Simulation summary

compound, space group, case, functional, remark, result
HfZrO4 (HZO), No. 7, "pair made of substitutional Mg on the Hf site and an O vacancy, at an O site coordinated by 2 Hf and 1 Zr (mean distance 2.11 Å), magnetic moment 1 μB in charge state +1 and 0 μB in charge state 0", HSE06, one charge is never the lowest (negative U); such values missed their lab check, "effective vibrational energy ħΩ of the charge +1 state along the +1/0 configuration coordinate 33 meV; reorganization energy in charge state 0, from the optimized geometry of charge state +1 1.41 eV; Huang–Rhys factor for lattice relaxation after the charge-state change +1 → 0, evaluated in charge state 0 34; effective vibrational energy ħΩ of the charge 0 state along the +1/0 configuration coordinate 37 meV; full width at half maximum of the emission band at 0 K for electron capture at charge +1 0.59 eV"
SiO2 in a low-density amorphous state, -, "reaction Si-O + NH3 → Si-NH2 + H-O of one molecule with one Si-O bond, at the TS for cleavage of one typical Si–O bond (length 1.63 Å, Si–O–Si angle 136°, Si center bound to 4 O, departing O to 2 Si)", r2SCAN+rVV10, the glass is a bond-switching model, "partial-Hessian imaginary frequency (remaining host atoms fixed) 236 cm^-1; Si(attacked)–O(leaving) distance 2.58 Å; separation between the Si under attack and the incoming molecule's N 1.83 Å; N–H distance (N from the molecule, H the transferred atom) 1.08 Å; distance between the leaving O and the transferred H 1.54 Å"
"2×1-reconstructed 3C-SiC(001) surface, otherwise fully H-terminated", -, "reaction SiH2Cl2(g) → SiHCl2* + H* (dissociative adsorption) at the two atoms of one dimer (bare Si and bare Si), 1.52 nm² supercell", rev-vdW-DF2//r2SCAN+rVV10, not checked against measurements, "ΔE_ads before reaction (negative if bound) -0.46 eV; energy of reaction, from isolated reactants to product -2.86 eV"
reaction MoH2Cp2* → MoH2(cyclo[CCHCHCHCH])(Cp)* + H* on Mo(110) precovered with 11.4 O per nm², -, supercell area of 1.75 nm², r2SCAN+rVV10//rev-vdW-DF2, "the same calculation in rev-vdW-DF2 missed its lab check on clean surfaces' barriers; an adsorbate's ring lies on the surface, and has nearly left its metal; the layer has a lower arrangement that the search missed; the barrier may be far too high, as the path may not begin at the reactant's lowest pose", "intrinsic activation energy of the surface step, from the adsorbed reactant 1.00 eV"
ferroelectric o-phase (Pca21) Hf0.5Zr0.5O2 (111) layer between two grounded Ru (0001) contacts, -, "6 cation planes thick, ordered alloy, hcp Ru strained to fit the film, abrupt single-domain model, polarization counted from cubic fluorite, with Sn in place of all the outermost cations at its top interface, polarized away from the top interface", RPBE on r2SCAN+rVV10 geometries, not checked against measurements; the film became distorted at an interface, top-interface CBO shift from the stoichiometric-interface value 0.64 eV
lanthanum- and scandium-doped Pca2_1 ZrO2 with the two dopants on 6.25% and 6.25% of the cation sites respectively and 3.12% of the O sites vacant for charge compensation, -, "stress-free, one Zr28La2Sc2O62 SQS, monodomain, 1 = long axis, 3 = polarization direction with fluorite as the nonpolar reference", PBEsol, not checked against measurements; a more distorted form of the stress-free polar phase is lower, e33 piezoelectric coefficient -1.28 C/m2; e31 piezoelectric coefficient -0.86 C/m2; e32 piezoelectric coefficient -1.50 C/m2; e15 piezoelectric coefficient -0.08 C/m2; e24 piezoelectric coefficient 0.68 C/m2
zinc-blende gallium arsenide, -, "substitutional Ti on the Ga site, charge state -1, S = 1, approximately Td symmetry", DD-PBE0 on HSE06 geometries, -, summed spin population Σρ(As) 0.19 electrons; summed spin population Σρ(Ga) 0.19 electrons; summed spin population Σρ(Ti) 1.62 electrons
amorphous indium gallium oxide with an atomic In:Ga ratio of 1:5, -, "Ga atom (bonded to 4 O; 3.36 Å from the defect) at an O vacancy (charge 0; the missing O was bonded to 3 Ga; nearest metals Ga at 1.4 Å, Ga at 1.8 Å, Ga at 2.2 Å, Ga at 3.4 Å and Ga at 3.4 Å)", r²SCAN, not checked against measurements; a learned potential made the glass; with the core hole its sign may differ, "Ga 1s binding energy shift in the initial-state approximation, relative to the Ga mean in the pristine film 0.44 eV; initial-state Ga 1s core-level binding energy shift relative to the same atom in the defect-free structure 0.19 eV"
a single Al adatom on Co(0001) under 3% of biaxial tension, -, -, RPBE, the same calculation in r2SCAN+rVV10 missed its lab check on metal adatoms, "E_ads (vs. isolated atom, negative = bound) -3.175 eV"
amorphous gallium zinc oxide with an atomic Ga:Zn ratio of 2:1, -, "Zn atom (bonded to 5 O at 2.03 to 2.17 Å), melt-quench model no. 3, without defects", HSE06 on r2SCAN geometries, such values missed their lab check; a learned potential made the glass, QCC C_Q for Zn-67 18.3 MHz
TaN (tantalum nitride), No. 189, "C interstitial, another low site, C takes a site of N and pushes that atom out, C next to 5 Ta, host N displaced off the lattice sites, 0.02 Å from the nearest ideal N site, displaced host atom 3.9 Å away", r²SCAN, "rough, from a coarse k-mesh", trace of the relaxation volume tensor 7.6 Å^3
interstitial H near the interface of Al2O3 on Al0.25Ga0.75N(0001), -, "5.1 Å into the amorphous Al2O3 from interface 1, the Ga face, (0001), of Al0.25Ga0.75N against Al2O3, bonded to 1 O at charge +1, bonded to 2 Al at charge -1, Fermi level at the VBM of Al0.25Ga0.75N, against H2 molecules", HISS, one site in one model; not checked against measurements, defect formation energy in charge state +1 -3.24 eV
Si dangling bond (backed by two C and one N) with added NH2 near the interface of nitrided SiO2 on 4H-SiC(11-20), -, Δz = 0.7 Å into 4H-SiC from interface 2, r²SCAN, one site in one model; shallow levels aren't counted; a lower structure may be missing; its depth differs with its charge, energetically favoured defect charge q throughout the energy gap of 4H-SiC 0.00 e
BF3(ads) on clean Pd(111), -, "molecular adsorption, coverage 0.95 nm⁻²", vdW-DF2, the same calculation in r2SCAN+rVV10 missed its lab check, adsorption energy (negative if bound) -0.22 eV
non-crystalline SnO2, -, "one Kr atom, at one cell's bottleneck, in a ring of 5 Sn and 5 O atoms, centred 1.56 Å from the nearest atom of the undisturbed glass, closest contact Kr to O 2.45 Å", rev-vdW-DF2 on r2SCAN+rVV10 geometries, not checked against measurements; a learned potential made the glass; bonds of the glass change; a lower path may be missing, "permeation energy barrier ΔE_perm (top of the easiest pathway through the glass, with the free gas as zero) 6.03 eV; energy barrier for diffusion along the easiest path through the glass (highest point minus lowest-energy site) 3.14 eV"
amorphous In-Ga oxide (In:Ga = 1:2), -, "O atom (neighbours Ga at 1.85 Å (which has 5 O), Ga at 1.94 Å (5 O), In at 2.14 Å (6 O)), defect-free, quenched sample 3, 1 eV broadening, energy scale calibrated to ZnO's measured peak", LAK with a full core hole on r2SCAN geometries, such values missed their lab check; a learned potential made the glass, "O K-edge absorption threshold (taken at a cross-section of 0.25 Mb) 531.96 eV; O K-edge XAS intensity-weighted average energy (IWAE, 528–548 eV) 538.88 eV; photon energy of the 1st of 3 absorption maxima at the oxygen K edge 533.6 eV; O K-edge photoabsorption peak location (no. 2 of 3) 539.5 eV; O K-edge absorption peak energy (3rd of 3 peaks) 543.6 eV"
sinoite (disilicon dinitride oxide), -, "pair made of substitutional B on the Si site and substitutional P on the Si site, charge 0, C1 symmetry, atom: the defect's P, with 1 O and 3 N as neighbours", r²SCAN, -, "ωE (stiffest axis, all other atoms clamped) 818 cm^-1; second-highest vibrational wavenumber from the single-atom partial Hessian (all other atoms frozen) 609 cm^-1; Einstein wavenumber along the softest principal axis (all other atoms fixed) 595 cm^-1"
OSG (SiCOH) with one methyl group per three Si atoms (modeled as Si30C10O55H30), -, "reaction Si-CH3 + HBr → Si-Br + CH4 of one molecule with one Si-CH3 bond, product of attack on Si (linked to 3 O, 1 C) with C leaving (linked to 3 H, 1 Si, at 110°/111°/111° to the bond), for one representative linkage of 1.83 Å", r2SCAN+rVV10, the glass is a bond-switching model, net atomic charge on the attacked Si (Bader) 3.14 e; partial charge (Bader) on the molecule's Br -0.71 e
bare Cu(111), -, "band of the antisymmetric Ru-O stretch of O bonded to three Cu and Ru (mixed with the symmetric Cu-O stretch of O bonded to three Cu; antisymmetric Cu-O stretch of O bonded to three Cu and Ru; one mode per cell) at the reacting site after the step RuO4 → RuO3* + O*, 0.9 nm² cell", rev-vdW-DF2, not checked against measurements; the product may have lower forms, IR intensity per cell from the dynamic dipole normal to the surface 0.2 km/mol
the reaction Ti(N(CH3)2)3Cp(g) + SiH3CH3(g) → TiSi(s) + 3 CH3NCH2(g) + 5/2 C2H4(g) + CH4(g), -, -, optB88-vdW//rev-vdW-DF2, "this method missed its lab check, putting depositions too far uphill", "ΔE_rxn (electronic) 4.06 eV; Gibbs reaction energy at 200 °C, all gases at 1 bar each 0.54 eV; Gibbs reaction energy at 300 °C, all gases at 1 bar each -0.15 eV; Gibbs reaction energy at 400 °C, all gases at 1 bar each -0.84 eV"
aqueous-phase conversion of [Fe(C2HO4)(H2O)4]⁺ to [Fe(C2O4)(H2O)4] with release of H⁺, -, "ligand, in any protonation state: oxalate", ωB97M-V/SMD//B3LYP-D4 with no outer waters and a literature proton hydration energy, this method missed its lab check; the method's mean absolute error on like measurements is 4.1 log units, acid ionization constant (pK_a) at 25 °C -0.9; standard reaction free energy ΔG° at 25 °C -5.1 kJ mol⁻¹
Ga vacancy near the pseudomorphic Al0.25Ga0.75N/GaN(0001) interface, -, "1.0-Å depth in GaN relative to interface 1, (0001) (Ga-polar) GaN face adjoining Al0.25Ga0.75N, bonded to 4 N atoms", HSE06, one site in one model, "M_tot (spin) for charge state 0 3 μ_B; shortest N–N internuclear distance across the vacancy with defect charge q = 0 3.44 Å; largest Hirshfeld-projected spin on any one atom, an N atom, charge state 0 0.69 μ_B"
bare Rh(111) surface, -, "band of the antisymmetric deformation of CH3 bonded to three Rh (2 modes per cell) at the reacting site after the step InMe3 → InMe2* + Me*, 1.0 nm² surface cell", rev-vdW-DF2, not checked against measurements; the product may have lower forms, IR intensity per cell from the dynamic dipole normal to the surface 0.1 km/mol
Mg substituting for Al at the Σ3 (112)[1-10] symmetric tilt grain boundary in RhAl with the CsCl structure, -, "most energetically favourable site, 1 impurity atom per 0.87 nm²", r²SCAN, -, d_min(Mg-Rh) at the Mg solute 2.64 Å; d_min(Mg-Al) at the Mg solute 3.02 Å; QTAIM charge of the Mg solute 1.61 e; V_Voronoi of the Mg solute 14.7 Å^3
single Zn adatom on a bare wurtzite ZnO (10-10) slab, -, -, HSE06//r2SCAN+rVV10, the same calculation in r2SCAN+rVV10 missed its lab check on barriers, "Ea for hopping along the fast-diffusion direction 0.404 eV; ΔE_hop, second easiest direction 0.596 eV"
isolated Pd adatom on Ti(0001) at an A step (square microfacet), -, -, RPBE, -, "total-energy difference, adatom at the base of the step minus adatom on the terrace -0.372 eV"
bare MnO(100), -, "reaction Mn* + AlCl3(g) → [1 Al in Mn's place, with 1 Cl adsorbed]* + MnCl2(g) at a top Mn atom (originally bonded to 5 O), 1.35 nm² cell", ωB97M-V//r2SCAN+rVV10, not checked against measurements, ΔE of the conversion reaction -1.11 eV
"substrate-free ZrO2 film 6 cation layers thick, cut parallel to the (001) plane of the monoclinic P21/c crystal", -, "2×1 cell, bare, Nb–N codoped (1 Nb for Zr, 1 N for O) per 54 Å² cell, dopants in the outermost cation layer", r2SCAN on r2SCAN+rVV10 geometries, not checked against measurements, "niobium dissolution energy (monoclinic NbON in, monoclinic ZrO2 out) -0.208 eV per Nb; dopant-induced shift in the vacuum-level step ΔE_vac (dopant side minus far side) -0.29 eV"
an extra B atom in amorphous WSi2, -, "mean over cells, without zero-point energy", RPBE on rescaled r2SCAN geometries, "not checked against measurements; a site's energy may be too low, if the glass itself settled; the glass itself settled at a site, which makes this unsure; a most stable site has a host atom moved to another place, and a lower one may have been missed; a learned potential made the glass", Es at the most stable site per atom (α-rhombohedral B reference) -0.11 eV
aqueous [Pd(C2H7NO)2]²⁺, -, "square planar, singlet, ligand bound by 2 alcohol OH and 2 amine N, protonated at coordinated alcohol O ×2; ligand, in any protonation state: ethanolamine", ωB97M-V/SMD//B3LYP-D4 with 12 explicit outer waters, -, total intrinsic atomic orbital (IAO) charge on the outer waters 0.38 e
gas-phase reaction SiF(CH3)2(N(CH3)2) + HF = SiF2(CH3)(N(CH3)2) + CH4, -, -, PBE0-D3(BJ)//ωB97X-D3(BJ), -, reaction enthalpy ΔHr (298 K) -148.9 kJ mol⁻¹
BN (boron nitride), No. 216, "substitutional Mg on the B site, charge +1, spin 1, about C3v symmetry, nucleus: B with 4 N at 1.51 to 1.58 Å, 1.51 Å from the atom with the most spin, mean of 3 alike", r2SCAN on HSE06 geometries, probably depends on the cell's size, ¹¹B quadrupolar coupling constant CQ -0.35 MHz; net spin within the atom's Voronoi cell -0.003 electrons